When unstrained Cu (fcc, Fm-3m) is measured, the resistivity is 1.7 μΩ cm (298 K). PBEsol gives fcc copper (-1% strain applied along the [001] axis) a phonon-limited resistivity at 300 K of 1.6 μΩ cm.
r2SCAN gives ZrGa₂Si [#123] (remark: doubtful: it relaxed to a cell whose proportions differ from the given one's by over 8%) a formation energy of -0.33 eV/atom.